Relaxed structures from a DFT study of Ti on Si's site at the perfect screw dislocation in Si (Fd-3m)

They can include metastable forms and reference structures, such as a clean host or a free molecule. Learned potentials proposed many of the starting structures, and made any amorphous part.

The defect in the dipole's cell (Si575Ti), relaxed in r2SCAN:
576
Lattice="20.3435 -18.8596 1.9249 19.8426 18.8596 -1.9245 0 0 15.3992" pbc="T T T"
Si 28.894 9.806 -0.959
Si 13.28 8.981 -0.697
Si 26.664 9.053 -0.738
Si 13.277 6.622 -0.63
Si 15.503 9.777 -0.552
Si 24.413 13.004 -0.575
Si 17.764 5.877 -0.463
Si 24.445 5.916 -0.539
Si 19.983 6.682 -0.454
Si 19.974 9.039 -0.494
Si 22.196 9.842 -0.537
Si 15.501 12.134 -0.516
Si 22.189 12.201 -0.482
Si 17.72 12.935 -0.44
Si 17.792 3.523 -0.324
Si 17.698 15.291 -0.304
Si 19.909 16.105 -0.284
Si 13.568 -0.452 0.048
Si 15.732 0.365 -0.031
Si 39.043 0.387 0.015
Si 19.839 18.456 -0.036
Si 5.594 0.442 0.085
Si 32.358 0.293 0.169
Si 24.653 -3.506 0.389
Si 13.502 -2.812 0.359
Si 5.487 2.788 0.361
Si 34.543 3.494 0.414
Si 26.882 -2.716 0.53
Si 11.318 -3.703 0.644
Si 28.921 0.259 0.574
Si 32.336 2.665 0.572
Si 7.719 3.516 0.608
Si 11.307 -6.024 0.719
Si 7.713 5.893 0.701
Si 29.157 -6.626 0.82
Si 30.022 6.638 0.836
Si 30.022 9.005 0.913
Si 9.056 -6.693 1.043
Si 9.927 6.667 1.043
Si 9.926 9.035 0.959
Si 31.351 -5.788 1.143
Si 27.789 5.896 1.116
Si 31.311 -3.372 1.159
Si 27.791 3.539 1.173
Si 12.155 9.8 1.171
Si 25.55 9.839 1.228
Si 12.203 2.681 1.348
Si 14.408 5.849 1.339
Si 25.546 12.206 1.298
Si 6.761 -2.666 1.381
Si 16.632 6.647 1.436
Si 23.327 6.701 1.396
Si 16.625 9.004 1.388
Si 23.32 9.059 1.368
Si 18.847 9.806 1.431
Si 14.378 12.917 1.397
Si 4.544 -3.491 1.503
Si 33.575 -2.795 1.546
Si 25.572 2.76 1.513
Si 14.424 3.49 1.488
Si 21.105 5.902 1.477
Si 18.838 12.162 1.478
Si 21.056 12.967 1.466
Si 10.283 -0.55 1.605
Si 18.915 2.735 1.633
Si 21.128 3.545 1.607
Si 21.027 15.321 1.611
Si 25.512 0.413 1.846
Si 23.341 -0.393 1.913
Si 2.189 0.415 1.912
Si 12.402 0.356 1.882
Si 18.986 0.384 1.897
Si 33.58 -0.464 1.958
Si 16.779 -0.43 1.951
Si 6.673 -0.34 2.031
Si 35.765 0.375 1.967
Si 19.158 -16.121 2.19
Si 21.37 -15.306 2.207
Si 21.28 -3.541 2.204
Si 16.83 -2.784 2.183
Si 23.493 -2.731 2.249
Si 21.35 -12.95 2.335
Si 19.092 -6.698 2.337
Si 21.31 -5.894 2.346
Si 14.618 -3.591 2.289
Si 35.673 2.719 2.287
Si 4.361 3.575 2.288
Si 16.892 -12.211 2.379
Si 23.569 -12.145 2.409
Si 16.881 -9.855 2.426
Si 23.57 -9.787 2.439
Si 19.103 -9.053 2.382
Si 14.63 -5.948 2.42
Si 14.669 -13.009 2.475
Si 25.797 -6.622 2.51
Si 10.153 -2.775 2.512
Si 12.413 -9.101 2.622
Si 25.79 -8.977 2.575
Si 12.415 -6.75 2.629
Si 28.054 -3.488 2.581
Si 31.162 3.488 2.585
Si 28.035 -5.855 2.696
Si 8.813 2.871 2.655
Si 31.155 5.85 2.704
Si 8.708 0.564 2.933
Si 28.896 9.814 2.892
Si 7.935 -5.871 3.034
Si 28.771 0.539 2.988
Si 11.058 5.857 3.037
Si 32.493 -6.697 3.071
Si 28.912 2.855 3.082
Si 26.678 6.666 3.106
Si 13.274 9.01 3.146
Si 26.673 9.036 3.115
Si 7.945 -3.501 3.156
Si 30.27 -2.75 3.195
Si 11.061 3.489 3.18
Si 13.282 6.646 3.218
Si 24.445 5.918 3.313
Si 15.504 9.782 3.297
Si 22.193 9.835 3.308
Si 15.497 12.137 3.332
Si 24.409 12.993 3.262
Si 24.461 3.565 3.436
Si 17.756 5.871 3.384
Si 19.977 6.676 3.392
Si 19.97 9.033 3.354
Si 22.186 12.193 3.364
Si 17.716 12.939 3.412
Si 34.71 -3.59 3.458
Si 3.393 -2.721 3.487
Si 15.562 2.703 3.472
Si 17.78 3.514 3.521
Si 17.693 15.294 3.55
Si 36.924 -2.784 3.563
Si 22.246 2.762 3.55
Si 19.905 16.106 3.573
Si 3.236 -0.38 3.827
Si 26.719 -0.36 3.761
Si 36.908 -0.433 3.834
Si 15.603 0.359 3.826
Si 22.283 0.413 3.818
Si 13.378 -0.458 3.929
Si 20.094 -0.405 3.85
Si 5.402 0.435 3.903
Si 32.512 0.365 3.935
Si 39.103 0.386 3.863
Si 19.842 18.455 3.856
Si 22.495 -16.094 4.107
Si 17.949 -3.569 4.123
Si 20.16 -2.756 4.098
Si 18.044 -15.336 4.152
Si 24.632 -3.495 4.239
Si 13.489 -2.804 4.208
Si 30.404 -0.569 4.206
Si 5.472 2.794 4.214
Si 18.016 -12.981 4.284
Si 24.689 -12.93 4.336
Si 20.235 -12.176 4.271
Si 20.225 -9.82 4.309
Si 22.447 -9.017 4.35
Si 15.756 -6.726 4.333
Si 22.438 -6.66 4.297
Si 17.974 -5.924 4.256
Si 34.53 3.495 4.27
Si 13.543 -12.239 4.444
Si 15.76 -9.082 4.367
Si 24.66 -5.855 4.391
Si 26.852 -2.685 4.361
Si 32.31 2.69 4.418
Si 26.912 -12.148 4.505
Si 13.541 -9.887 4.504
Si 26.913 -9.793 4.516
Si 11.257 -3.53 4.458
Si 7.657 3.685 4.496
Si 11.266 -5.906 4.554
Si 7.67 6.004 4.568
Si 29.15 -6.684 4.685
Si 30.02 6.654 4.69
Si 29.142 -9.041 4.76
Si 9.93 9.025 4.817
Si 30.022 9.016 4.764
Si 9.051 -6.679 4.897
Si 9.922 6.668 4.892
Si 31.403 -6.018 5.007
Si 27.798 5.895 5.015
Si 31.414 -3.7 5.066
Si 27.795 3.532 5.101
Si 12.163 9.768 5.057
Si 25.54 9.85 5.066
Si 25.535 12.209 5.144
Si 6.77 -2.698 5.202
Si 12.213 2.653 5.226
Si 14.404 5.845 5.19
Si 23.319 6.704 5.243
Si 16.624 9.002 5.239
Si 23.316 9.06 5.216
Si 4.549 -3.507 5.342
Si 14.432 3.479 5.344
Si 21.099 5.905 5.324
Si 16.631 6.643 5.288
Si 18.848 9.805 5.281
Si 18.84 12.163 5.327
Si 14.383 12.908 5.257
Si 21.062 12.969 5.316
Si 33.597 -2.815 5.393
Si 25.571 2.785 5.372
Si 8.686 0.533 5.456
Si 18.907 2.737 5.478
Si 21.12 3.55 5.452
Si 21.036 15.326 5.46
Si 6.567 -0.374 5.738
Si 18.964 0.385 5.724
Si 25.632 0.44 5.672
Si 33.667 -0.461 5.757
Si 16.774 -0.432 5.755
Si 23.423 -0.377 5.759
Si 2.202 0.412 5.821
Si 35.831 0.36 5.803
Si 12.3 0.326 5.876
Si 19.173 -16.123 6.039
Si 16.823 -2.783 6.024
Si 21.382 -15.313 6.057
Si 14.614 -3.593 6.134
Si 21.282 -3.533 6.058
Si 23.495 -2.72 6.106
Si 35.68 2.702 6.125
Si 4.359 3.573 6.146
Si 21.358 -12.957 6.186
Si 16.89 -12.208 6.232
Si 19.102 -9.05 6.235
Si 19.092 -6.694 6.191
Si 21.311 -5.888 6.198
Si 14.668 -13.01 6.333
Si 23.576 -12.155 6.26
Si 16.881 -9.852 6.279
Si 23.567 -9.799 6.289
Si 14.632 -5.948 6.261
Si 12.409 -9.088 6.447
Si 25.793 -9.018 6.419
Si 12.409 -6.731 6.433
Si 25.784 -6.657 6.354
Si 28.002 -3.514 6.399
Si 8.82 2.757 6.364
Si 31.125 3.484 6.445
Si 28.01 -5.877 6.539
Si 10.163 -2.884 6.505
Si 31.139 5.851 6.555
Si 30.364 -0.598 6.688
Si 28.892 9.814 6.743
Si 10.266 -0.577 6.781
Si 7.919 -5.87 6.89
Si 30.253 -2.907 6.911
Si 11.042 5.851 6.885
Si 26.65 6.729 6.944
Si 32.51 -6.746 6.987
Si 7.916 -3.503 7.034
Si 28.901 2.771 7.028
Si 11.029 3.482 7.005
Si 13.279 8.98 7.015
Si 26.657 9.075 6.958
Si 13.277 6.621 7.076
Si 24.416 12.998 7.12
Si 17.765 5.878 7.237
Si 24.436 5.929 7.161
Si 19.985 6.681 7.246
Si 19.975 9.038 7.206
Si 15.503 9.775 7.151
Si 22.199 9.839 7.161
Si 15.499 12.132 7.19
Si 22.19 12.198 7.217
Si 34.712 -3.598 7.315
Si 3.411 -2.724 7.331
Si 15.581 2.712 7.331
Si 24.444 3.577 7.289
Si 17.718 12.935 7.264
Si 36.919 -2.787 7.423
Si 22.233 2.768 7.396
Si 17.795 3.523 7.377
Si 17.693 15.291 7.404
Si 19.905 16.104 7.421
Si 32.384 0.31 7.62
Si 22.265 0.416 7.634
Si 3.368 -0.38 7.697
Si 13.571 -0.449 7.749
Si 20.066 -0.403 7.684
Si 26.627 -0.384 7.686
Si 36.87 -0.439 7.714
Si 15.736 0.369 7.671
Si 39.059 0.383 7.73
Si 19.83 18.454 7.685
Si 5.593 0.44 7.79
Si 20.15 -2.753 7.947
Si 28.736 0.552 7.896
Si 22.491 -16.093 7.971
Si 18.046 -15.339 7.997
Si 17.94 -3.564 7.972
Si 18.018 -12.985 8.13
Si 20.235 -12.179 8.117
Si 22.435 -6.665 8.146
Si 17.966 -5.92 8.106
Si 24.632 -3.509 8.085
Si 13.505 -2.809 8.06
Si 5.486 2.785 8.064
Si 34.523 3.469 8.101
Si 24.691 -12.931 8.198
Si 20.225 -9.824 8.158
Si 15.754 -9.08 8.218
Si 22.445 -9.021 8.198
Si 15.747 -6.723 8.185
Si 24.656 -5.867 8.237
Si 26.85 -2.705 8.222
Si 32.304 2.643 8.223
Si 13.528 -12.228 8.293
Si 11.319 -3.7 8.344
Si 7.718 3.512 8.311
Si 26.905 -12.13 8.405
Si 13.527 -9.864 8.351
Si 26.907 -9.781 8.395
Si 11.308 -6.02 8.419
Si 7.711 5.888 8.405
Si 29.141 -6.679 8.532
Si 30.018 6.667 8.544
Si 29.143 -9.039 8.614
Si 30.025 9.026 8.619
Si 9.056 -6.687 8.743
Si 9.926 6.66 8.75
Si 9.925 9.025 8.671
Si 31.369 -5.941 8.863
Si 31.365 -3.588 8.921
Si 27.749 3.686 8.909
Si 27.764 6.003 8.85
Si 12.155 9.783 8.899
Si 25.548 9.847 8.934
Si 12.204 2.682 9.05
Si 14.409 5.851 9.046
Si 25.546 12.211 9
Si 6.762 -2.668 9.08
Si 16.634 6.647 9.138
Si 23.326 6.706 9.101
Si 16.626 9.004 9.091
Si 23.32 9.063 9.071
Si 18.848 9.806 9.132
Si 14.374 12.917 9.104
Si 4.545 -3.496 9.201
Si 33.577 -2.821 9.239
Si 25.565 2.795 9.212
Si 14.425 3.492 9.191
Si 21.106 5.903 9.18
Si 18.838 12.161 9.18
Si 21.057 12.965 9.167
Si 10.285 -0.549 9.304
Si 18.919 2.737 9.338
Si 21.132 3.547 9.315
Si 21.027 15.319 9.312
Si 25.482 0.44 9.527
Si 33.466 -0.48 9.558
Si 23.323 -0.381 9.609
Si 35.686 0.347 9.642
Si 2.183 0.413 9.624
Si 12.404 0.357 9.583
Si 18.99 0.387 9.61
Si 16.782 -0.428 9.657
Si 6.676 -0.342 9.733
Si 19.159 -16.124 9.893
Si 21.369 -15.308 9.911
Si 21.277 -3.539 9.904
Si 16.832 -2.782 9.886
Si 23.485 -2.721 9.947
Si 21.349 -12.953 10.037
Si 19.09 -6.7 10.038
Si 21.308 -5.893 10.047
Si 14.62 -3.587 9.991
Si 35.651 2.694 9.975
Si 4.36 3.575 9.991
Si 16.884 -12.221 10.077
Si 23.566 -12.15 10.111
Si 16.878 -9.862 10.126
Si 23.564 -9.793 10.14
Si 19.099 -9.056 10.083
Si 14.633 -5.943 10.121
Si 14.661 -13.027 10.167
Si 25.783 -6.635 10.208
Si 10.154 -2.773 10.212
Si 12.416 -9.09 10.323
Si 25.782 -8.987 10.275
Si 12.418 -6.741 10.331
Si 28.014 -3.515 10.258
Si 31.154 3.475 10.257
Si 28.016 -5.874 10.393
Si 28.779 0.561 10.36
Si 8.813 2.87 10.357
Si 31.159 5.841 10.392
Si 8.71 0.563 10.634
Si 28.897 9.824 10.599
Si 7.936 -5.87 10.736
Si 28.909 2.851 10.734
Si 11.059 5.856 10.742
Si 32.494 -6.719 10.827
Si 30.244 -2.857 10.822
Si 26.667 6.71 10.84
Si 26.667 9.067 10.837
Si 7.947 -3.5 10.857
Si 11.061 3.488 10.883
Si 13.282 6.645 10.93
Si 13.274 9.009 10.868
Si 24.445 5.927 11.022
Si 15.504 9.784 11
Si 22.194 9.835 11.012
Si 15.495 12.14 11.037
Si 24.41 12.993 10.966
Si 24.471 3.573 11.149
Si 17.758 5.87 11.086
Si 19.978 6.676 11.094
Si 19.972 9.033 11.055
Si 22.188 12.193 11.065
Si 17.715 12.942 11.113
Si 34.696 -3.587 11.172
Si 3.395 -2.724 11.186
Si 15.564 2.702 11.173
Si 17.782 3.514 11.224
Si 36.908 -2.783 11.27
Si 22.257 2.766 11.26
Si 17.688 15.298 11.251
Si 19.901 16.107 11.271
Si 26.779 -0.329 11.373
Si 3.24 -0.382 11.53
Si 36.821 -0.433 11.541
Si 15.604 0.359 11.53
Si 22.31 0.416 11.538
Si 19.827 18.458 11.545
Si 30.258 -0.667 11.62
Si 13.379 -0.457 11.631
Si 20.114 -0.4 11.563
Si 32.399 0.294 11.596
Si 5.405 0.436 11.604
Si 39.045 0.381 11.569
Si 22.493 -16.095 11.811
Si 18.027 -15.349 11.849
Si 17.954 -3.567 11.826
Si 20.167 -2.753 11.803
Si 24.647 -3.476 11.927
Si 13.49 -2.802 11.909
Si 5.474 2.796 11.914
Si 18.008 -12.991 11.981
Si 24.69 -12.929 12.038
Si 20.229 -12.18 11.971
Si 20.224 -9.821 12.01
Si 15.758 -6.726 12.033
Si 22.444 -6.653 11.997
Si 17.976 -5.923 11.957
Si 26.864 -2.645 12.043
Si 34.514 3.467 11.962
Si 13.542 -12.243 12.135
Si 15.76 -9.083 12.066
Si 22.447 -9.012 12.051
Si 24.667 -5.838 12.089
Si 32.288 2.64 12.087
Si 26.912 -12.143 12.208
Si 13.542 -9.889 12.202
Si 26.913 -9.787 12.218
Si 11.259 -3.526 12.159
Si 7.659 3.689 12.196
Si 11.267 -5.901 12.255
Si 7.672 6.009 12.269
Si 29.144 -6.669 12.39
Si 30.029 6.644 12.381
Si 29.14 -9.029 12.464
Si 9.93 9.038 12.518
Si 30.026 9.009 12.463
Si 9.053 -6.671 12.602
Si 9.923 6.678 12.593
Si 31.375 -5.952 12.732
Si 27.816 5.872 12.711
Si 31.338 -3.613 12.817
Si 27.843 3.494 12.788
Si 12.153 9.803 12.764
Si 25.537 9.86 12.785
Si 6.771 -2.698 12.902
Si 12.213 2.651 12.927
Si 14.408 5.839 12.891
Si 16.626 9.002 12.938
Si 23.316 9.061 12.922
Si 25.534 12.216 12.854
Si 4.551 -3.508 13.042
Si 14.432 3.475 13.044
Si 21.1 5.904 13.028
Si 16.632 6.643 12.988
Si 23.319 6.704 12.95
Si 18.849 9.806 12.98
Si 18.842 12.164 13.025
Si 14.378 12.919 12.957
Si 21.063 12.97 13.014
Si 33.557 -2.82 13.101
Si 25.607 2.78 13.074
Si 8.688 0.533 13.155
Si 18.911 2.736 13.181
Si 21.124 3.55 13.157
Si 21.037 15.328 13.156
Si 6.571 -0.373 13.437
Si 18.971 0.385 13.429
Si 25.751 0.439 13.361
Si 33.505 -0.476 13.506
Si 16.78 -0.433 13.457
Si 23.506 -0.369 13.465
Si 2.193 0.415 13.513
Si 35.711 0.358 13.52
Si 12.299 0.325 13.577
Si 19.16 -16.126 13.738
Si 16.825 -2.784 13.725
Si 21.375 -15.313 13.756
Si 14.615 -3.594 13.835
Si 21.298 -3.526 13.759
Si 23.519 -2.714 13.806
Si 35.661 2.703 13.83
Si 4.36 3.579 13.843
Si 21.359 -12.954 13.885
Si 16.88 -12.22 13.929
Si 19.1 -9.052 13.934
Si 19.096 -6.694 13.891
Si 21.317 -5.884 13.899
Si 14.657 -13.029 14.023
Si 23.579 -12.143 13.96
Si 16.878 -9.86 13.977
Si 23.579 -9.782 13.989
Si 14.632 -5.948 13.961
Ti 30.413 0.26 14.041
Si 12.411 -9.091 14.144
Si 25.808 -8.983 14.117
Si 12.41 -6.733 14.132
Si 25.815 -6.609 14.051
Si 28.079 -3.391 14.074
Si 8.822 2.758 14.062
Si 31.162 3.451 14.148
Si 28.042 -5.785 14.232
Si 10.162 -2.884 14.205
Si 31.149 5.835 14.243
Si 30.248 -2.393 14.526
Si 10.265 -0.577 14.482
Si 7.919 -5.867 14.594
Si 11.042 5.852 14.582
Si 26.666 6.697 14.641
Si 32.49 -6.696 14.699
Si 7.916 -3.5 14.735
Si 28.985 2.586 14.661
Si 11.029 3.483 14.703
Si 34.7 -3.588 15.016
Si 3.413 -2.721 15.029
Si 15.581 2.707 15.029
Si 24.461 3.561 14.987
Si 36.911 -2.783 15.122
Si 22.245 2.762 15.096
Si 22.301 0.41 15.328
Si 3.369 -0.377 15.386
Si 20.089 -0.403 15.38
Si 26.727 -0.389 15.434
Si 36.846 -0.433 15.395
Si 20.158 -2.754 15.645
Si 22.491 -16.09 15.667
Si 18.034 -15.345 15.695
Si 17.945 -3.563 15.671
Si 18.011 -12.988 15.828
Si 20.231 -12.181 15.815
Si 22.443 -6.662 15.845
Si 17.967 -5.92 15.805
Si 24.696 -12.922 15.895
Si 20.226 -9.824 15.856
Si 15.754 -9.083 15.916
Si 22.448 -9.018 15.897
Si 15.747 -6.725 15.883
Si 24.667 -5.86 15.937
Si 13.534 -12.237 15.989
Si 13.526 -9.87 16.048
Si 26.91 -12.114 16.102
Si 26.918 -9.759 16.091
Si 29.151 -8.999 16.307
